Calculated properties

Fe2Co3Ni3 (P4mm, tetragonal) by GGA-PBE (remark: doubtful: it includes the strain energy of another functional's geometry) => formation energy from the elements 0.0 eV atom⁻¹
Nb4Pb4C5Ge3 (P3m1, trigonal) by LDA (remark: doubtful: it includes the strain energy of another functional's geometry) => formation energy from the elements 0.8 eV atom⁻¹
NbO2 (I4_1/a, tetragonal) by GGA-PBEsol => formation energy from the elements -2.6 eV atom⁻¹ [measured: NbO2 (deformed rutile, I41/a): formation enthalpy = -187.8 kcal/mol, or -2.715 eV/atom (298.15 K, third-law analysis of data at 1100-1300 K, equilibrium with Nb)]
YScAlN3 (Imm2) by PET-OMat-S+D3(BJ) (machine-learned potential) => formation energy from the elements -1.6 eV atom⁻¹
W2MoSi6 (C222, orthorhombic) by MACE-MPA-0 (machine-learned potential) => formation energy from the elements -0.4 eV atom⁻¹
LiCH3O3 (Pna21) by PBE+D3 (remark: doubtful: it includes the strain energy of another functional's geometry) => formation energy from the elements -1.3 eV atom⁻¹
TiSiO4 (P2) by SCAN (remark: doubtful: it includes the strain energy of another functional's geometry) => formation energy from the elements -3.1 eV atom⁻¹
PbSrNb2O6 (I-42m, tetragonal) by r²SCAN => formation energy from the elements -2.6 eV atom⁻¹
Pt3Cd3Ga2 (Pmm2, orthorhombic) by GGA-PBE => formation energy from the elements -0.2 eV atom⁻¹
GaAsP2Se6 (R3, rhombohedral) by rVV10 => formation energy from the elements -0.1 eV atom⁻¹
SrPbZrHfO6 (Pm) by r²SCAN (remark: doubtful: it includes the strain energy of another functional's geometry) => formation energy from the elements -3.2 eV atom⁻¹
Ca3SSe2 (P-6m2, hexagonal), P-6m2 order with 19% unlike pairs by GGA-PBE => formation energy from the elements -2.0 eV atom⁻¹
Sc3InAlN5 (Cm, monoclinic) by GGA-PBE (remark: doubtful: it includes the strain energy of another functional's geometry) => formation energy from the elements -1.3 eV atom⁻¹
FeB-type TiSi by PET-OMAD-S (machine-learned potential) => formation energy from the elements -0.9 eV atom⁻¹ [measured: formation enthalpy = -39.2 kcal/mol, or -0.85 eV/atom (298 K)]
Sc3TiO6 (P-62m, hexagonal) by SevenNet-l3i5 (machine-learned potential) => formation energy from the elements -3.2 eV atom⁻¹
TaReMoP3 (Amm2, orthorhombic) by PET-OMat-S (machine-learned potential) => formation energy from the elements -0.6 eV atom⁻¹